Within r²SCAN+rVV10, a stack of α-In2Se3-type In2S3 (fourfold side down), α-In2Se3-type In2S3 (fourfold side down) and α-In2Se3-type In2S3 (fourfold side up) (bottom to top) in AbBcA BcCaB CbAaC stacking (sites lettered from the bottom, anions in capitals) (remark: not checked against measurements; rough, as the gap is nearly or fully closed) is found to have an areal binding energy per interlayer interface of 15.99 meV/Å², a potential step (top vacuum minus bottom vacuum) of -1451.8 mV and an out-of-plane polarization P_2D (positive upward) of -12.855 pC/m.
a monolayer of SnSe$_2$ atop a polar In$_2$S$_3$ monolayer isostructural with α-In$_2$Se$_3$ (1×1/1×1 stacking, polar layer strained to match, polarization pointing toward SnSe$_2$ on its tetrahedral side) was studied in optB86b-vdW (remark: not checked against measurements), where its binding energy between the layers equals 19.65 meV/Å², its interlayer distance between facing atomic planes equals 2.980 Å and its electrostatic potential step ΔV (upper minus lower vacuum) equals 1.425 V.
Within r²SCAN+rVV10, a 5-layer stack of BN in Ab Bc Ab Ba Ac stacking (sites lettered from the bottom, anions in capitals) (remark: not checked against measurements) is found to have an areal binding energy per interlayer interface of 21.50 meV/Å², a potential step (top vacuum minus bottom vacuum) of 115.5 mV and an out-of-plane polarization P_2D (positive upward) of 1.023 pC/m.
a stack of 5 WSe$_2$ monolayers arranged as AbA BaB AcA CbC BcB (registry given bottom first, anions in caps) was studied in r²SCAN+rVV10 (remark: not checked against measurements), where its areal binding energy per interlayer interface equals 22.21 meV/Å², its potential step (top vacuum minus bottom vacuum) equals -96.9 mV and its out-of-plane polarization P_2D (positive upward) equals -0.858 pC/m.
a 5-layer MoS$_2$ slab with the stacking sequence AbA BcB AbA CaC AcA (registry given bottom first, anions in caps) was studied in r²SCAN+rVV10 (remark: not checked against measurements), where its areal binding energy per interlayer interface equals 22.19 meV/Å², its potential step (top vacuum minus bottom vacuum) equals 57.5 mV and its out-of-plane polarization P_2D (positive upward) equals 0.509 pC/m.
Within DFT (LDA), a bilayer of GaSe-type In2SSe (Se-In-In-S from the bottom) on InSe sliding from AbbA BccB to AbbA CaaC stacking (registry given bottom first, anions in caps, strained to a shared lattice constant a) (remark: not checked against measurements; the LDA lacks long-range dispersion) is found to have an interlayer binding energy (in AbbA CaaC stacking) of 10.23 meV/Å².
Within r²SCAN+rVV10, AbA CaC AbA CaC AbA-stacked 5-layer MoSe$_2$ (registry given bottom first, anions in caps) (remark: not checked against measurements) is found to have an areal binding energy per interlayer interface of 21.73 meV/Å².
Within DFT (LDA), a 3-layer stack of MoSi2N4 in AbBcBbA BcCaCcB CbBaBbC stacking (registry given bottom first, anions in caps) (remark: not checked against measurements; the LDA lacks long-range dispersion) is found to have an areal binding energy per interlayer interface of 10.51 meV/Å².
a bilayer of WSSe (S-W-Se from the bottom) on MoSSe (S-Mo-Se from the bottom) sliding from AbA BaB to AbA CbC stacking (registry given bottom first, anions in caps, strained to a shared lattice constant a) was studied in optB86b-vdW (remark: not checked against measurements; sensitive to the choice of valence shells), where its interlayer adhesion energy in AbA BaB stacking equals 25.14 meV/Å², its activation energy for sliding away from AbA BaB stacking equals 24.15 meV per unit cell, its energy barrier per unit area for sliding out of AbA BaB stacking equals 2.675 meV/Å², its energy barrier for sliding out of the AbA CbC configuration equals 4.46 meV per unit cell and its peak shear stress τ$_{peak}$ for interlayer slip from AbA BaB stacking equals 579 MPa.
Within r²SCAN+rVV10, a stack of α-In2Se3-type Ga2Se3 (fourfold side up), α-In2Se3-type Ga2Se3 (fourfold side up) and α-In2Se3-type Ga2Se3 (fourfold side down) (bottom to top) in AcBbA BaCcB CaAbC stacking (sites lettered from the bottom, anions in capitals) (remark: not checked against measurements; rough, as the gap is nearly or fully closed) is found to have an areal binding energy per interlayer interface of 15.83 meV/Å², a potential step (top vacuum minus bottom vacuum) of 1147.8 mV and an out-of-plane polarization P_2D (positive upward) of 10.163 pC/m.
Within DFT (LDA), a bilayer of α-In2Se3 (fourfold side up) on α-In2Se3 (fourfold side down) sliding from AbBcA BcAaB to AbBcA CaBbC stacking (registry given bottom first, anions in caps) (remark: not checked against measurements; the LDA lacks long-range dispersion) is found to have an interlayer binding energy (in AbBcA BcAaB stacking) of 12.34 meV/Å².
Within optB86b-vdW, bilayer WS$_2$ (0° twist, sliding from AbA BcB to AbA CaC) (+2% equibiaxial strain, bottom-up stacking notation, uppercase anions) (remark: not checked against measurements; sensitive to the choice of valence shells) is found to have a binding energy between the layers of 24.45 meV/Å², a barrier to relative in-plane translation of the layers of 15.76 meV per unit cell, an area-normalised energy barrier to interlayer sliding of 1.742 meV/Å² and a maximum lateral force per unit area during interlayer sliding of 474 MPa.
a parallel bilayer of HfSe2 on ZrSe2 sliding from AbC AbC to AbC BcA stacking (sites lettered from the bottom, anions in capitals, strained to a common lattice) was studied in DFT (LDA) (remark: not checked against measurements; rough, as the gap is nearly or fully closed; the LDA lacks long-range dispersion), where its interlayer binding energy (in AbC AbC stacking) equals 14.65 meV/Å².
Within DFT (LDA), an antiparallel bilayer of MoSe2 on WSe2 sliding from AbA BaB to AbA CbC stacking (registry given bottom first, anions in caps, strained to a shared lattice constant a) (remark: not checked against measurements; the LDA lacks long-range dispersion) is found to have an interlayer adhesion energy in AbA BaB stacking of 13.66 meV/Å².
a 4-layer stack of H-MoTe2 in AbA BcB CaC AcA stacking (sites lettered from the bottom, anions in capitals) was studied in r²SCAN+rVV10 (remark: not checked against measurements), where its areal binding energy per interlayer interface equals 21.96 meV/Å², its potential step (top vacuum minus bottom vacuum) equals -105.1 mV and its out-of-plane polarization P_2D (positive upward) equals -0.931 pC/m.
Within optB86b-vdW, monolayer InSe on a polar monolayer of α-In2Se3-type Al2Te3 (1×1 on 1×1 cells, the polar layer strained to fit, the polar layer's dipole away from InSe, which lies on its sixfold side) (remark: not checked against measurements) is found to have a binding energy between the layers of 19.71 meV/Å², an interlayer distance between facing atomic planes of 3.170 Å and an electrostatic potential step ΔV (upper minus lower vacuum) of -1.374 V.
Within r²SCAN+rVV10, a bilayer of H-MoSTe (S-Mo-Te from the bottom) on MoSe2 sliding from AbA BaB to AbA CbC stacking (registry given bottom first, anions in caps, strained to a shared lattice constant a) (remark: not checked against measurements) is found to have an interlayer adhesion energy in AbA BaB stacking of 21.67 meV/Å², an activation energy for sliding away from AbA BaB stacking of 18.74 meV per unit cell, an energy barrier per unit area for sliding out of AbA BaB stacking of 1.957 meV/Å², an energy barrier for sliding out of the AbA CbC configuration of 9.96 meV per unit cell and a peak shear stress τ$_{peak}$ for interlayer slip from AbA BaB stacking of 453 MPa.
a parallel bilayer of H-WTe2 on H-MoTe2 sliding from AbA BcB to AbA CaC stacking (registry given bottom first, anions in caps, strained to a shared lattice constant a) was studied in DFT (LDA) (remark: not checked against measurements; the LDA lacks long-range dispersion), where its interlayer adhesion energy in AbA CaC stacking equals 13.72 meV/Å².
an AbA CaC AcA-stacked MoS$_2$/MoS$_2$/WS$_2$ heterotrilayer (bottom layer first) (registry given bottom first, anions in caps, strained to a shared lattice constant a) was studied in DFT (LDA) (remark: not checked against measurements; the LDA lacks long-range dispersion), where its areal binding energy per interlayer interface equals 12.80 meV/Å².
Within DFT (LDA), a 180°-twisted (antiparallel) HfSe$_2$ bilayer whose stacking slides from AbC AcB to AbC BaC (-4% equibiaxial strain, bottom-up stacking notation, uppercase anions) (remark: not checked against measurements; rough, as the gap is nearly or fully closed; the LDA lacks long-range dispersion) is found to have a binding energy between the layers of 13.64 meV/Å².
Within DFT (LDA), an antiparallel bilayer of SnSe2 sliding from AbC AcB to AbC BaC stacking (at -2% biaxial strain, sites lettered from the bottom, anions in capitals) (remark: not checked against measurements; the LDA lacks long-range dispersion) is found to have a binding energy between the layers of 13.03 meV/Å².
a bilayer heterojunction with a SnS$_2$ top layer and a polar CuInP$_2$Se$_6$ bottom layer (√3×√3 overlayer rotated by 30° on a 1×1 polar layer strained to match it, the polar layer's out-of-plane polarization pointing into SnS$_2$, which sits on the side holding the Cu) was studied in r²SCAN+rVV10 (remark: not checked against measurements), where its binding energy between the layers equals 16.92 meV/Å², its interlayer distance between facing atomic planes equals 3.180 Å, its electrostatic potential step ΔV (upper minus lower vacuum) equals 0.204 V and its net electron transfer from the polar layer into SnS$_2$ equals 5.71 ×10¹² cm⁻².
Within rev-vdW-DF2, a 180°-twisted (antiparallel) PtS$_2$ bilayer whose stacking slides from AbC AcB to AbC BaC (+2% equibiaxial strain, bottom-up stacking notation, uppercase anions) (remark: not checked against measurements; sensitive to the choice of valence shells) is found to have a binding energy between the layers of 21.22 meV/Å², a barrier to relative in-plane translation of the layers of 27.53 meV per unit cell, an area-normalised energy barrier to interlayer sliding of 2.429 meV/Å² and a maximum lateral force per unit area during interlayer sliding of 590 MPa.
Within optB86b-vdW, a bilayer heterojunction with a PtS$_2$ top layer and a polar CuInP$_2$S$_6$ bottom layer (√3×√3 overlayer rotated by 30° on a 1×1 polar layer strained to match it, the polar layer's out-of-plane polarization pointing into PtS$_2$, which sits on the side holding the Cu) (remark: not checked against measurements) is found to have a binding energy between the layers of 23.26 meV/Å², an interlayer distance between facing atomic planes of 2.480 Å and an electrostatic potential step ΔV (upper minus lower vacuum) of 0.493 V.
a bilayer of α-In2Se3-type Ga2S3 (fourfold side down) sliding from AbBcA BaAcB to AbBcA CbBaC stacking (registry given bottom first, anions in caps) was studied in DFT (LDA) (remark: not checked against measurements; the LDA lacks long-range dispersion), where its interlayer binding energy (in AbBcA BaAcB stacking) equals 9.00 meV/Å².
Within optB86b-vdW, a bilayer of MoSSe (Se-Mo-S from the bottom) on MoSe2 sliding from AbA BaB to AbA CbC stacking (sites lettered from the bottom, anions in capitals, strained to a common lattice) (remark: not checked against measurements; sensitive to the choice of valence shells) is found to have an interlayer adhesion energy in AbA BaB stacking of 25.34 meV/Å², an activation energy for sliding away from AbA BaB stacking of 28.37 meV per unit cell, an energy barrier per unit area for sliding out of AbA BaB stacking of 3.089 meV/Å², an energy barrier for sliding out of the AbA CbC configuration of 3.21 meV per unit cell and a peak shear stress τ$_{peak}$ for interlayer slip from AbA BaB stacking of 637 MPa.
Within optB86b-vdW, an antiparallel bilayer of ZrS2 on GaSe sliding from AbbA BaC to AbbA CbA stacking (sites lettered from the bottom, anions in capitals, strained to a common lattice) (remark: not checked against measurements; sensitive to the choice of valence shells) is found to have an interlayer binding energy (in AbbA CbA stacking) of 20.64 meV/Å², a sliding barrier (out of AbbA CbA stacking) of 22.59 meV per unit cell, a sliding barrier per area (out of AbbA CbA stacking) of 1.893 meV/Å², a sliding barrier (out of AbbA BaC stacking) of 6.79 meV per unit cell and a peak interlayer shear stress (out of AbbA CbA stacking) of 387 MPa.
Within DFT (LDA), a 4-layer stack of GaS in AbbA BccB AbbA BccB stacking (registry given bottom first, anions in caps) (remark: not checked against measurements; the LDA lacks long-range dispersion) is found to have an areal binding energy per interlayer interface of 8.47 meV/Å².
Within DFT (LDA), a 6-layer stack of InSe in AbbA BccB AbbA BccB AbbA BccB stacking (registry given bottom first, anions in caps) (remark: not checked against measurements; the LDA lacks long-range dispersion) is found to have an areal binding energy per interlayer interface of 10.18 meV/Å².